Simulation summary

Within HSE06 ΔSCF on r2SCAN geometries, an O atom (of a hydroxyl; neighbours Zn at 2.00 Å (which has 3 O), Zn at 2.01 Å (4 O), Zn at 2.02 Å (4 O); H at 1.021 Å; 1.02 Å from the defect) at interstitial H (charge -1; as a hydroxyl; nearest metals Zn at 2.4 Å, Zn at 2.5 Å, Zn at 2.5 Å, Zn at 2.6 Å and Zn at 2.7 Å) in amorphous indium zinc oxide with an atomic In:Zn ratio of 1:5 (remark: a learned potential made the glass; metals trap two of the electrons, and in HSE06 such forms are almost never as stable as charge +1; includes a lasting rearrangement of the glass; without the cell's charged background, about 0.2 eV higher per unit of positive charge) is found to have an O 1s chemical shift in binding energy, referenced to the average of all O sites in the defect-free film of 0.89 eV. gaseous GeCl4(py) (name: tetrachloro(pyridine)germanium) was studied in r2SCAN-D4//ωB97X-D3(BJ) (remark: not checked against measurements; DFT may falsely share the charge between the ion's pieces), where its adiabatic ionisation energy (cation relaxes to weakly associated fragments) equals 8.56 eV. gaseous AlH2F (name: fluorodihydridoaluminium) was studied in ωB97X-D3(BJ), where its harmonic normal-mode frequency no. 1 of 6 counted from the lowest equals 552 1/cm, its harmonic normal-mode frequency no. 2 of 6 counted from the lowest equals 635 1/cm, its harmonic normal-mode frequency no. 3 of 6 counted from the lowest equals 775 1/cm, its harmonic normal-mode frequency no. 4 of 6 counted from the lowest equals 845 1/cm, its harmonic normal-mode frequency no. 5 of 6 counted from the lowest equals 1991 1/cm and its harmonic normal-mode frequency no. 6 of 6 counted from the lowest equals 1999 1/cm. the aqueous cleavage of the Si-C bond of Si(OH)3-C2H5 (a cluster model of a low-k film, as made or after a plasma) by F⁻ (extra explicit waters: 3, etchant: 1 M, mechanism: associative) was studied in ωB97M-V/SMD//B3LYP-D4 (remark: this method missed its lab check), where its ΔGRC relative to isolated reactants (T = 25 °C) equals 18.0 kJ mol⁻¹, its relative Gibbs energy of TS1 (Si-F formation, 25 °C, separated reactants taken as zero) equals 56.5 kJ mol⁻¹, its free energy ΔG of the reaction intermediate referenced to infinitely separated reactants (adduct, 25 °C) equals 51.8 kJ mol⁻¹, its G(TS2) − ΣG(isolated reactants) for Si–C bond breaking with H transfer at 25 °C equals 171.1 kJ mol⁻¹ and its ΔG(separated reactants → product complex) at 25 °C equals -65.8 kJ mol⁻¹. Within HSE06 (partly with r2SCAN force constants) + T-matrix and Boltzmann transport, a silver-for-indium substitution in bixbyite In2O3 (In(C2) site, q = 0) (remark: the same calculation in r2SCAN missed its lab check; the change in the bonds probably reaches beyond the atoms calculated) is found to have a phonon thermal conductivity at 300 K and a defect density of 1 × 10¹⁷ cm⁻³ of 12.8 W/m·K, a 300 K lattice thermal conductivity at a defect density of 1E18 cm-3 of 12.7 W/m·K, a lattice thermal conductivity at 300 K for a defect concentration of 1 × 10¹⁹ cm⁻³ of 12.7 W/m·K, a lattice thermal conductivity at 300 K for a defect concentration of 1 × 10²⁰ cm⁻³ of 12.2 W/m·K and a lattice thermal conductivity (LTC) with 1 × 10^21 defects/cm^3 at T = 300 K of 9.48 W/m·K. an unsupported (011) nanosheet comprising 8 cationic layers of orthorhombic Pca21-Hf0.5Zr0.5O2 (polar axis along c, alternating Hf and Zr planes, 2 H2O adsorbed per 37 Å² surface cell on each side) was studied in LDA on r2SCAN+rVV10 geometries (remark: not checked against measurements; includes the effect of the field from its faces' net charge; it may have no barrier to the lower form; only metastable), where its slab energy in excess of the bulk crystal and free H2O at 0 K, divided by the total area of both surfaces equals 0.233 J m-2 and its E_rel w.r.t. monoclinic P21/c bulk and H2O(g) at 0 K equals 111.5 meV per cation. Within rev-vdW-DF2, an adlayer of NH on Ru(0001) (1.02 nm² cell) is found to have a mean energy of formation per adsorbate from NH3(g) and H2(g) at 13.8 per nm² of -0.11 eV and a mean energy of formation per adsorbate from NH3(g) and H2(g) at 15.7 per nm² of 0.09 eV. Within rev-vdW-DF2, SiHCl3 on the Si-terminated C49-TiSi2(021) surface (a < c < b) (remark: this method missed its lab check) is found to have an energy of adsorption (negative = exothermic) of -0.34 eV and a formation energy relative to HCl(g), SiH4(g) and H2(g) of -2.76 eV. Within transition-state theory on HSE06-D3(BJ)//r2SCAN+rVV10, the etch step (*N)SiF3 + HF(g) + HF(g) → *NH + HF(g) + SiF4(g) (HF breaking the last Si-N back bond, with a second HF as the proton's relay; once the site has reacted with 2 HF) on a-Si3N4 (4.3 F nm⁻², 4.3 NH nm⁻²) (four-coordinate Si site, Si-F = 1.57/1.57/1.58 Å and Si-N = 1.68 Å in the initial state, 1.68 Å bond dissociates, 1.16 nm² periodic cell) (remark: r2SCAN+rVV10 missed its lab check on barriers; a higher saddle may lie on the way; a lower adsorbed state, with the proton already passed, may exist; its edge-sharing tetrahedra may be unusually reactive; one patch of a glass that a learned potential made; one site of one small amorphous model; the reference surface relaxed to a lower form; the surface is metastable, as it has a lower form) is found to have a log10(k/s⁻¹) for barrier crossing from the adsorbed state at 25 °C of -6.6, a log10(k/s⁻¹) for barrier crossing from the adsorbed state at 250 °C of 0.9 and a log10(k/s⁻¹) for barrier crossing from the adsorbed state at 600 °C of 4.8. the reaction Mo(PhEt)2* → Mo(cyclo[C(CHCH3)CHCHCHCHCH])(PhEt)* + H* on Mo(110) precovered with 4.6 O per nm² (1.75 nm² cell, PhEt: ethylbenzene) was studied in RPBE//rev-vdW-DF2, where its transition-state energy relative to that on the clean surface, both referenced to the gas phase equals 0.35 eV. Within r2SCAN+rVV10, the band of the bend of OH bonded to Si (mixed with the motion of the slab's own bonds; Si-O stretch of OH bonded to Si; the higher in wavenumber of 2 such; 3 modes per cell) at the reacting site before the step O-H* + Mo(NtBu)2(NMe2)2 → O-Mo(NtBu)2(NMe2)* + HNMe2 on α-cristobalite SiO2(101) with 4.9 single silanols per nm² (1.6 nm² cell) is found to have a relative weight of the specified vibration in the band of 60 %. The reaction O-H* + Ti(NMe2)4 → O-Ti(NMe2)3* + HNMe2 (Ti(NMe2)4 = tetrakis(dimethylamido)titanium) at a full inhibitor layer of bis(dimethylamino)dimethylsilane (bound by SiMe2(NMe2)2 + H* → SiC4H12N* + C2H7N; 2.0 per nm²) on a-TiO2 (4.1 OH/nm²) (in-plane cell area 1.46 nm²) was studied in rev-vdW-DF2//r2SCAN+rVV10 (remark: not checked against measurements; one patch of a glass that a learned potential made), where its apparent barrier (transition state vs. separated reactants) equals -0.27 eV, its surface reaction barrier starting from the adsorbed state equals 0.50 eV, its ΔE_rxn (separated reactants → adsorbed products) equals -0.44 eV and its ΔE_rxn (separated reactants → separated products) equals -0.74 eV.